According to r²SCAN+rVV10, tetragonal SrCdBi₂ [I4/mmm] has a shear modulus of 23.9 GPa, an E of 59.2 GPa, a Poisson's coefficient ν of 0.24, a crystal density of 8.29 g/cm3, a bulk modulus of 35.2 GPa and an A^U of 0.52. In experiments on it, the density is 8.35 g/cm³ (SrZnBi2 type, single crystal, X-ray density, X-ray diffraction).

According to r2SCAN, tetragonal TaV₂Al₄ [I4/mmm] has a shear modulus of 102 GPa, an E of 245 GPa, a Poisson's coefficient ν of 0.20, a crystal density of 6.10 g/cm3, a bulk modulus of 138 GPa and an A^U of 0.21.

According to r2SCAN, cubic Ag₄(SO₄)Te [P2₁3] has a shear modulus of 16.0 GPa, an E of 42.7 GPa, a Poisson's coefficient ν of 0.34, a crystal density of 6.51 g/cm3, a bulk modulus of 43.8 GPa and an A^U of 0.03.

According to r2SCAN, monoclinic CuV₂O₆ [C2/c] has a shear modulus of 31.4 GPa, an E of 81.6 GPa, a Poisson's coefficient ν of 0.30, a crystal density of 3.70 g/cm3, a bulk modulus of 63.1 GPa and an A^U of 0.99.

At the r²SCAN+rVV10 level, C6H2N6O2 [P21/c] shows a shear modulus of 10.7 GPa, an E of 28.2 GPa, a Poisson's coefficient ν of 0.32, a crystal density of 1.95 g/cm3, a bulk modulus of 22.1 GPa and an A^U of 9.4.

According to r2SCAN, tetragonal Sc₂TiZnO [P4/mmm] has a shear modulus of 67.9 GPa, an E of 171 GPa, a Poisson's coefficient ν of 0.26, a crystal density of 4.69 g/cm3, a bulk modulus of 117 GPa and an A^U of 0.45.

According to r2SCAN, tetragonal Sc₅Ir₄Sn [P4/mmm] has a shear modulus of 61.0 GPa, an E of 159 GPa, a Poisson's coefficient ν of 0.30, a crystal density of 10.3 g/cm3, a bulk modulus of 131 GPa and an A^U of 0.42.

At the r²SCAN+U level, tetragonal Sr₃FeTiO₇ [I4mm] shows a shear modulus of 85.4 GPa, an E of 214 GPa, a Poisson's coefficient ν of 0.25, a crystal density of 5.21 g/cm3, a bulk modulus of 146 GPa and an A^U of 0.03.

At the r2SCAN level, trigonal V₄CP₂N [P3̄m1] shows a shear modulus of 139 GPa, an E of 349 GPa, a Poisson's coefficient ν of 0.25, a crystal density of 5.52 g/cm3, a bulk modulus of 236 GPa and an A^U of 0.54.

At the r2SCAN level, tetragonal SrFeRuAs₂ [I4̄m2] shows a shear modulus of 30.3 GPa, an E of 80.6 GPa, a Poisson's coefficient ν of 0.33, a crystal density of 6.63 g/cm3, a bulk modulus of 77.6 GPa and an A^U of 0.70.

At the r2SCAN level, orthorhombic VIr [Cmcm] shows a shear modulus of 137 GPa, an E of 355 GPa, a Poisson's coefficient ν of 0.30, a crystal density of 14.8 g/cm3, a bulk modulus of 294 GPa and an A^U of 0.28.

At the r2SCAN level, tetragonal TaPt [P4/mmm] shows a shear modulus of 129 GPa, an E of 333 GPa, a Poisson's coefficient ν of 0.29, a crystal density of 19.4 g/cm3, a bulk modulus of 267 GPa and an A^U of 1.3.

According to r²SCAN+rVV10, monoclinic La₅Te₇ [C2/m] has a shear modulus of 20.2 GPa, an E of 53.0 GPa, a Poisson's coefficient ν of 0.32, a crystal density of 6.02 g/cm3, a bulk modulus of 47.7 GPa and an A^U of 0.37.

At the r2SCAN level, tetragonal SrPdAl₆ [P4/mmm] shows a shear modulus of 46.1 GPa, an E of 116 GPa, a Poisson's coefficient ν of 0.25, a crystal density of 3.70 g/cm3, a bulk modulus of 77.8 GPa and an A^U of 0.20.

At the r2SCAN level, orthorhombic Y₆Ag₅Al [Cmmm] shows a shear modulus of 30.6 GPa, an E of 80.3 GPa, a Poisson's coefficient ν of 0.31, a crystal density of 6.37 g/cm3, a bulk modulus of 70.8 GPa and an A^U of 0.26.

According to r2SCAN, Ba2NiPdN [P4/mmm] has a shear modulus of 29.3 GPa, an E of 76.5 GPa, a Poisson's coefficient ν of 0.30, a crystal density of 6.56 g/cm3, a bulk modulus of 62.7 GPa and an A^U of 2.2.

According to r²SCAN+rVV10, orthorhombic Cs₂RbAlAs₂ [Ibam] has a shear modulus of 10.1 GPa, an E of 25.5 GPa, a Poisson's coefficient ν of 0.26, a crystal density of 4.15 g/cm3, a bulk modulus of 17.3 GPa and an A^U of 1.3.

According to r²SCAN+U, Sr5Ti5O13 [P-1] has a shear modulus of 72.5 GPa, an E of 184 GPa, a Poisson's coefficient ν of 0.27, a crystal density of 4.85 g/cm3, a bulk modulus of 131 GPa and an A^U of 0.21.

According to r²SCAN+U, Ca4ZnCoSi4O14 [P-4] has a shear modulus of 36.4 GPa, an E of 97.1 GPa, a Poisson's coefficient ν of 0.34, a crystal density of 3.37 g/cm3, a bulk modulus of 97.9 GPa and an A^U of 0.81.

According to r2SCAN, tetragonal LaGa₂Sb [P4/mmm] has a shear modulus of 37.6 GPa, an E of 93.2 GPa, a Poisson's coefficient ν of 0.24, a crystal density of 6.85 g/cm3, a bulk modulus of 59.0 GPa and an A^U of 0.15.

At the r2SCAN level, tetragonal MgZn₂F₆ [P4₂/mnm] shows a shear modulus of 42.6 GPa, an E of 114 GPa, a Poisson's coefficient ν of 0.33, a crystal density of 4.39 g/cm3, a bulk modulus of 112 GPa and an A^U of 1.7.

At the r2SCAN level, Ti4Zn3Al [Pmmm] shows a shear modulus of 67.7 GPa, an E of 170 GPa, a Poisson's coefficient ν of 0.25, a crystal density of 5.53 g/cm3, a bulk modulus of 115 GPa and an A^U of 1.5.

According to r²SCAN+rVV10, RbHf2Br9 [P2/c] has a shear modulus of 8.0 GPa, an E of 20.0 GPa, a Poisson's coefficient ν of 0.26, a crystal density of 4.97 g/cm3, a bulk modulus of 13.6 GPa and an A^U of 0.39.

At the r2SCAN level, orthorhombic V₂CoRh₆ [Fmmm] shows a shear modulus of 113 GPa, an E of 295 GPa, a Poisson's coefficient ν of 0.30, a crystal density of 10.8 g/cm3, a bulk modulus of 248 GPa and an A^U of 0.70.

According to r2SCAN, monoclinic Ca₂WO₅ [C2] has a shear modulus of 31.4 GPa, an E of 83.8 GPa, a Poisson's coefficient ν of 0.34, a crystal density of 4.75 g/cm3, a bulk modulus of 82.1 GPa and an A^U of 2.0.

According to r2SCAN, cubic Nb₃Pt₂N [P4₁32] has a shear modulus of 102 GPa, an E of 272 GPa, a Poisson's coefficient ν of 0.33, a crystal density of 13.1 g/cm3, a bulk modulus of 269 GPa and an A^U of 0.06.

At the r²SCAN+rVV10 level, BaTm2S4 [Pnma] shows a shear modulus of 38.9 GPa, an E of 98.5 GPa, a Poisson's coefficient ν of 0.27, a crystal density of 5.82 g/cm3, a bulk modulus of 70.4 GPa and an A^U of 0.08. In the lab, it shows a density of 5.75 g/cm³ (CaFe2O4 type, X-ray density).

According to r2SCAN, orthorhombic SrIrSn₂ [Cmcm] has a shear modulus of 37.1 GPa, an E of 93.8 GPa, a Poisson's coefficient ν of 0.26, a crystal density of 8.82 g/cm3, a bulk modulus of 60.7 GPa and an A^U of 0.93.

According to r²SCAN+U, orthorhombic SrCo₃(PO₄)₃ [Imma] has a shear modulus of 57.7 GPa, an E of 149 GPa, a Poisson's coefficient ν of 0.29, a crystal density of 4.05 g/cm3, a bulk modulus of 117 GPa and an A^U of 0.13.

According to r2SCAN, monoclinic Y₂Si₄CN₆ [P2₁/c] has a shear modulus of 109 GPa, an E of 273 GPa, a Poisson's coefficient ν of 0.25, a crystal density of 4.23 g/cm3, a bulk modulus of 175 GPa and an A^U of 0.22. Experimentally, Y2Si4CN6 (P21/c) has a density of 4.23 g/cm³ (X-ray density).

According to r2SCAN, Y12Cu6Al [Im-3] has a shear modulus of 29.8 GPa, an E of 76.4 GPa, a Poisson's coefficient ν of 0.28, a crystal density of 5.12 g/cm3, a bulk modulus of 58.5 GPa and an A^U of 0.03.

At the r2SCAN level, tetragonal LaIr₂GaSn [P4/nmm] shows a shear modulus of 29.6 GPa, an E of 82.9 GPa, a Poisson's coefficient ν of 0.40, a crystal density of 11.5 g/cm3, a bulk modulus of 139 GPa and an A^U of 0.11.